Compound & Space group & System & Theory & Remark & Result \\
\hline
amorphous Ga-Zn oxide (Ga:Zn = 1:1) & - & Ga atom (bonded to 4 O at 1.77 to 1.90 Å), defect-free, quenched sample 4 & HSE06 on r2SCAN geometries & such values missed their lab check; a learned potential made the glass & ⁷¹Ga QCC (C_Q) -27.3 MHz \\
chlorine-covered germanium (001) 2×1 surface & - & reaction GeH4(g) + Cl* → GeH3* + HCl(g) (exchange with a surface group; the two bonds swap partners) at a surface Ge atom, periodic surface cell, 2.56 nm² & r2SCAN+rVV10 & - & ZPE correction to the activation barrier, relative to the adsorbed state -0.06 eV; ΔE$_{ZPE}$ of the TS with respect to the separated reactants -0.03 eV; zero-point energy correction to the adsorption energy before reaction 0.03 eV; change in the reaction energy on including ZPE, for separated reactants going to separated products -0.01 eV \\
niobium trialuminide & I4/mmm & Al-site Pt (Pt$_{\mathrm{Al}}$), most favorable crystallographically distinct site, rich conditions limited only by the pure elements or spontaneous vacancies, no other intermetallics or compounds included & optB86b-vdW on r2SCAN geometries & not checked against measurements & solution energy of Pt under Nb-rich conditions, relative to bulk Pt -1.21 eV; solution energy of Pt under Al-rich conditions, relative to bulk Pt -0.65 eV \\
bare, unpassivated NiSi(010) (space group No. 62, Pnma setting, b shortest) & - & Al atom (bonded to O and 2 C, and to 2 Ni of the surface) of intact adsorbed AlMe2(OiPr), adsorbed at an areal density of 0.44/nm² & r2SCAN ΔSCF on r2SCAN+rVV10 geometries & its lab check passed, but had no case like this; the thin slab distorts; the surface is metastable, as it has a lower form; its calibration, in a metal, may not carry over; at best metastable, as a reacted form is lower & binding energy of the Al 2p3/2 photoemission line (zero at the Fermi level, calibrated using one measured line) 73.13 eV \\
bare (111)-oriented iridium surface & - & O atom (in C4H10AlO; bonded to C and Al, and to Ir of the surface) of the adsorbed product of the step AlMe2(OiPr) → AlMe(OiPr)* + Me*, adsorbed at an areal density of 0.98/nm² & RPBE ΔSCF on r2SCAN+rVV10 geometries & its lab check passed, but had no case like this; the product may have lower forms & binding energy of the O 1s photoemission line (zero at the Fermi level, calibrated using one measured line) 530.97 eV \\
quartz (silica) & P3$_{2}$21 & Hf–S defect pair (Hf$_{\mathrm{Si}}$–S$_{\mathrm{O}}$), lowest-energy configuration for each charge state & DD-r2SCAN & not checked against measurements & charge-state +1 relaxation volume, Fermi level pinned to the valence band edge 26.8 Å^3; relaxation volume of the defect with charge +1, electron chemical potential at the CBM 47.5 Å^3 \\
amorphous In-Ga-Zn-O (In:Ga:Zn = 3:2:1) & - & In atom (bonded to 6 O; 3.88 Å from the defect) at interstitial H (charge -1; as H on metal; nearest metals Ga at 1.6 Å, In at 2.3 Å, Zn at 2.7 Å, In at 2.8 Å and In at 3.3 Å) & r2SCAN & such values missed their lab check, which had only other elements; a learned potential made the glass; usually not the lowest form at this charge & indium-115 quadrupolar coupling C_Q -294 MHz; electric field gradient asymmetry parameter 0.48 \\
cobalt disilicide & Fm$\bar{3}$m & O at an interstitial site (O$_{\mathrm{i}}$), displacing one Co atom from its lattice site & r2SCAN & not checked against measurements & E$_{f}$ − E$_{f}$,min for O sites, Co-rich limit bounded by zero native defect formation energy 0.00 eV; E$_{f}$ − E$_{f}$,min for O sites, Si-rich limit bounded by zero native defect formation energy 0.70 eV; formation energy above that of the most favorable O site, for chemical potentials at the middle of their allowed range 0.23 eV \\
reaction SiH3N(CH3)2* → N(CH3)2* + SiH3* on Si-terminated TaSi2(10-12) precovered with 3.9 N(CH3)2 per nm² & - & cell cross-section 1.53 nm^2 & RPBE//rev-vdW-DF2 & the barrier may be far too high, as the path may not begin at the reactant's lowest pose; the layer rearranges into a higher form than its reference, and a lower one may exist; a lower path, on which other bonds change too, may exist; it binds differently on the clean surface & coverage-induced shift of the transition-state energy from its clean-surface value, both relative to the gas phase 2.49 eV \\
silicon carbide & P6$_{3}$mc & C substituting for Si at the Si core of an intrinsic (vacancy-type) Frank partial, 4H polytype, b = 1/4[0001], ξ along ⟨11-20⟩, faulted (0001) plane, lowest-energy core among those searched, 12.3 Å line length per defect & r2SCAN & not checked against measurements & charge transition level ε(+2/+1) at the dislocation core, relative to the bulk VBM 0.74 eV; charge transition level ε(+1/0) at the dislocation core, relative to the bulk VBM 0.81 eV \\
zirconium silicate & I4$_{1}$/amd & vacancy–H defect pair (V$_{\mathrm{Zr}}$–H$_{\mathrm{i}}$), charge -1, atom: O with 1 H at 0.98 Å, 1 Si at 1.64 Å and 1 Zr at 2.31 Å, 1.0 Å from the defect & HSE06 ΔSCF on r2SCAN geometries & such values missed their lab check & binding-energy shift of the O 1s photoemission peak from its position in the defect-free material 1.32 eV \\
amorphous InGaZnO$_{4}$ surface model (OH coverage = 6.9 nm⁻²) & - & band of the O-H stretch of OH bonded to Al and In (one mode per cell) at the reacting site after the step O-H* + O-AlCl2* → (O)2AlCl* + HCl (earlier: AlCl3 monomer binds at O-H and loses Cl as HCl), supercell cross-section 1.2 nm² & PBEsol & not checked against measurements; one small patch, and a learned potential made the glass; other bonds also changed, which the equation doesn't show; the product may have lower forms & IR intensity per cell with the field normal to the surface 9.4 km/mol \\
thermal ALD of Ni on Ni(111) using Ni(CH2CHCH2)Cp followed by CH$_{3}$CH$_{2}$I and then H$_{2}$ & - & doses: 10 Pa for 2 s then 100 Pa for 10 s then 100 Pa for 10 s, with 5 s purges & a mean-field microkinetic model on optB88-vdW//rev-vdW-DF2 (worse than guessing on published processes) & this model missed its lab check; the model has no sink for the precursor's carbon, so any that stays limits growth; no growth of Ni, with solid C favoured; that may be false, as this functional puts deposition too far uphill & net growth per cycle (GPC) of Ni at 100 °C 0.084 atoms/nm² \\
atomic H adsorbed on Si-terminated PtSi(011) (axes b < a < c) precovered with 2.5 H per nm² & - & 1.58 nm² cell & rev-vdW-DF2 & this method missed its lab check on clean surfaces & H$_{2}$(g)-referenced formation energy -0.64 eV; change in adsorbate binding energy from the clean surface (positive = weakened, negative = strengthened) 0.01 eV \\
the aqueous cleavage of the Si-Cl bond of Si(SiH3)3-Cl (a cluster model of silicon after a halogen's etch) by HF & - & 3 further explicit waters, etchant at 1 mol/L, associative path & ωB97M-V/SMD//B3LYP-D4 & this method missed its lab check; a lower path may exist & contribution of the gas-phase electronic energy to Δ‡G at T = 25 °C 15.0 kJ mol⁻¹; implicit solvation contribution to the free energy barrier at 25 °C -34.0 kJ mol⁻¹; zero-point energy contribution to the Gibbs free energy of activation at 25 °C -1.0 kJ mol⁻¹; thermal enthalpy component of the free energy barrier at 25 °C 3.4 kJ mol⁻¹ \\
reaction Al(C2H5)(acac)* → Al(acac)* + C2H5* on Al-terminated Ni2Al3(10-11) & - & acac: acetylacetonate & optB88-vdW//rev-vdW-DF2 & this method puts whole depositions too far uphill & reaction energy for separately adsorbed reactants and products 0.27 eV \\
ruthenium aluminide & Pm$\bar{3}$m & Ga randomly substituted for Al, concentration 50% on the aluminum sublattice, 25.0 per 100 sites overall & PBEsol & - & r.m.s. atomic displacement √⟨u²⟩ relative to the lattice sites 0.02 Å; peak principal strain w.r.t. the perfect crystal of equal volume, any cell, error up to 2 percentage points 0.0 % \\
reaction in water in which HO$_{2}$⁻ oxidizes the Ge-H bond of Ge(GeH$_{3}$)(SiH$_{3}$)$_{2}$-H (a molecular model of SiGe) & - & 3 extra explicit waters, c(etchant) = 1 mol/L, oxidation in one step & LC-ωPBE-D3(BJ)/SMD//B3LYP-D4 & this method missed its lab check; the change with temperature is unreliable; ωB97M-V's barriers for Ge and SiGe are far above those from measured etch rates & log10 of the per-bond transition state theory rate in s⁻¹ at 80 °C in 1 M etchant -11.0 \\
amorphous Al2O3 between Mo(110) electrodes with 6.2 more O per nm² & - & Mo atom (bonded to 1 O at 2.21 Å, 9 Mo at 2.59 to 3.25 Å and 1 Al at 2.75 Å; bonded to the added Al; in the electrode's outer plane) at Al on Mo's site (1.0 Å outside the electrode's outer plane) in a stack & LAK ΔSCF on r2SCAN geometries & atoms' shifts narrowly missed their lab check; one small model of the interface; the stack has a lower, rebuilt form & Mo 3d5/2 CEBE (zero at E$_{F}$, scale calibrated to one measured line) 227.84 eV; Mo 3d binding energy shift with respect to the average peak position within the electrode without the defect -0.28 eV \\
a-HfO$_{2}$ surface with an areal OH density of 6.7 × 10¹⁴ cm⁻² & - & reaction O-ZrCl3* + H2O → O-ZrCl2(OH)* + HCl (co-reactant's ligand exchange; following O-H* + ZrCl4 → O-ZrCl3* + HCl; the grafted Zr is bonded to one O and one OH of the surface), slab area 1.19 nm² per cell & transition-state theory on rev-vdW-DF2//r2SCAN+rVV10 & r2SCAN+rVV10 missed its lab check on barriers; a higher saddle may lie on the way; one patch of a glass that a learned potential made; the barrier may be largely the molecule's release from another site; the products lie above the transition state; the saddle may be that of another motion & log10(k$_{f}$/s⁻¹) at 400 °C starting from the adsorbed pre-reaction complex 8.2 \\
C on Si's site near the interface of SiO2 on the polar faces of 4H-SiC & - & 5.2 Å into the amorphous SiO2 from interface 2, the C face, (000-1), of 4H-SiC against SiO2, at a site bonded to 4 O, Fermi level at the VBM of 4H-SiC, against graphite and Si & HISS & one site in one model; not checked against measurements & formation energy (q = +1) 8.03 eV; formation energy (q = 0) 8.09 eV; formation energy (q = -1) 13.99 eV \\
V_As–2H complex near the Al$_{2}$O$_{3}$/Ga-terminated GaAs(001) interface & - & depth 1.7 Å in GaAs from interface 1, upper cation-terminated GaAs(001)/Al$_{2}$O$_{3}$ interface & HSE06 & one site in one model; the defect moves or rebonds away from this site; includes a wider rearrangement of the stack; a lower state of another sort isn't counted; not checked against measurements & total detachment energy of 2 H to free atoms at unchanged charge state +1 5.14 eV; energy gained on binding 2 isolated hydrogen atoms, Fermi level at the VBM of GaAs 5.14 eV; binding energy relative to 2 atomic H (positive if bound), Fermi level at the center of the GaAs bandgap 5.63 eV \\
indium gallium oxide (amorphous, 2 In per 1 Ga) & - & In atom (bonded to 6 O at 2.07 to 2.31 Å), quenched structure 4, no defects & HSE06 on r2SCAN geometries & such values missed their lab check, which had only other elements; a learned potential made the glass & indium-115 quadrupolar coupling C_Q 165 MHz \\
zincite (zinc oxide) & - & Ag–Mg defect pair (Ag$_{\mathrm{Zn}}$–Mg$_{\mathrm{Zn}}$), q = -1 & r2SCAN & - & Bader charge of one O atom 1.3 Å from the defect center -1.33 e; Bader charge of one O atom 2.2 Å from the defect center -1.36 e; Bader charge of one Zn atom 2.8 Å from the defect center 1.27 e; average Bader charge of 2 O atoms 2.8 Å from the defect center -1.25 e; Bader charge of one O atom 3.1 Å from the defect center -1.35 e; Bader charge of one O atom 3.2 Å from the defect center -1.35 e \\
threefold-coordinated Si atom with one dangling bond and three C neighbours, near the interface between Al$_{2}$O$_{3}$ and 4H-SiC(0001) & - & 0.8 Å into the 4H-SiC from interface 1, the Si face, (0001), of 4H-SiC against Al2O3, total charge 0, reaction: Si• + NH3 → Si-NH2 + H & r2SCAN & one path at one site in one model; an end point may not be fully relaxed; more than one step, with one saddle converged; the path dips below its start; only H's modes are counted; not checked against measurements & ZPE(TS) − ZPE(initial state), H isotope -0.228 eV; forward-barrier shift from zero-point motion with deuterium -0.161 eV; ZPE correction to the reverse activation energy (H) 0.055 eV; ZPE(transition state) − ZPE(final state) for deuterium 0.039 eV; zero-point energy of the products minus that of the reactants, with hydrogen -0.283 eV; zero-point energy correction to the reaction energy, with deuterium -0.200 eV \\
O vacancy in the interfacial region between an amorphous Al$_{2}$O$_{3}$ film and the ZnO(11$\bar{2}$0) substrate & - & 0.5 Å into ZnO from interface no. 1, site having 1 Al and 3 Zn atoms as bonding partners & TASK & one site in one model; the same calculation in HSE06 missed its lab check & thermodynamic charge transition level ε(+2/0) referenced to the ZnO valence band maximum 1.19 eV \\
surface reaction CHCCHCCHO(ads) + O(ads) → CHCCHCCO(ads) + OH(ads) on Rh(100) & - & - & optB88-vdW//rev-vdW-DF2 & the same calculation in rev-vdW-DF2 missed its lab check & E$_{TS}$ − E$_{IS}$, with the reactants adsorbed separately as the initial state 1.32 eV \\
cubic lanthana & Ia$\bar{3}$ & La-site Sn (Sn$_{\mathrm{La}}$), at the 8a Wyckoff position with 6 O nearest neighbours, average distance 2.45 Å & DD-RSH-CAM & this method missed its lab check & highest stable defect charge state 1 e; minimum stable charge state -3 e \\
wurtzite gallium nitride & - & Ga-site Pd (Pd$_{\mathrm{Ga}}$), charge +1, spin 1, about C3v symmetry, nucleus: Ga with 4 N at 1.94 to 1.99 Å, 5.14 Å from the atom with the most spin & HSE06 & - & e²qQ/h for ⁶⁹Ga 10.2 MHz; asymmetry parameter η 0.00; local spin population from Voronoi analysis 0.000 electrons \\
As dangling bond backed by one each of Al, Ga and In, with an S atom added, near the interface of Al$_{2}$O$_{3}$ on As-terminated In$_{0.5}$Ga$_{0.5}$As(001) & - & 0.8 Å inside In$_{0.5}$Ga$_{0.5}$As from interface 2, where its bottom As-terminated (001) surface meets Al$_{2}$O$_{3}$ & r2SCAN & one site in one model; the defect moves or rebonds away from this site; the site was built around H, so may be tight; a lower structure may be missing; the passivant also bonds to other atoms; a nearby site is lower; a lower state of another sort isn't counted; not checked against measurements & passivation reaction energy (negative if exothermic) exchanging atoms with orthorhombic S8 (Fermi level at mid-gap of In0.5Ga0.5As) -0.61 eV; passivation reaction energy (negative if exothermic) from H2S, releasing H2 (Fermi level at mid-gap of In0.5Ga0.5As) -0.33 eV \\
hydrogen-terminated Ge(111) surface & - & neutral Se atom on Ge's site, periodic surface cell, 1.25 nm² & HSE06-D3(BJ)//r2SCAN+rVV10 & r2SCAN+rVV10 missed its lab check & ΔE$_{seg}$ from layer 8 to the top layer (negative values favour segregation) -0.77 eV; segregation energy from the eighth atomic layer to the fourth atomic layer (negative if favourable) 0.02 eV; 8th-to-top-layer segregation energy including loss of the site's H as ½ H$_{2}$(g), negative if favoured -1.39 eV \\
molybdenum disilicide & I4/mmm & Si vacancy (V$_{\mathrm{Si}}$) & PBEsol & the same calculation in r2SCAN missed its lab check on diffusion in compounds; may not be converged with the cell's size & effective energy of formation of the defect at 300 °C, stoichiometric crystal 2.37 eV \\